NiAg8 in I4/mmm, neutral O interstitial (O_i), 27-site supercell, all Δμ = 0 relative to the elemental phases by LDA (remark: doubtful: it includes the strain energy of another functional's geometry) -> formation enthalpy -0.66 eV
RuTlOCl4 in C2/m, sheet, 1L by HSE06 -> calculated bandgap 0.00 eV
cobaltic chloride in R-3 by HSE06 -> calculated bandgap 3.38 eV
RhCoZnGa in F-43m, neutral antisite Rh on the Co sublattice (Rh_Co), cell size N_atoms = 32 by r²SCAN -> density of states within about 0.4 eV of the Fermi energy 0.444 states/eV per atom
NbMo15 in Pm-3m, neutral antisite Nb on the Mo sublattice (Nb_Mo) (site 2 of 4), 32-atom supercell, Mo-rich conditions by r²SCAN -> formation enthalpy 0.02 eV
Au2In2SnBi in R3m, neutral antisite Sn on the Bi sublattice (Sn_Bi), 24-site supercell, all Δμ = 0 relative to the elemental phases by HSE06 (remark: doubtful: it includes the strain energy of another functional's geometry) -> formation enthalpy -0.16 eV
GeSi7 in C2/m by PBEsol -> calculated bandgap 0.00 eV
MgCd2HgS4 in Pm, neutral Hg vacancy, 32-atom cell by WC (remark: doubtful: the moment doesn't fit the electron count, so bands are partly filled on this k-mesh) -> net magnetic moment of the simulation cell (spin only) 1.846 Bohr magnetons, highest spin moment of any atom 0.306 Bohr magnetons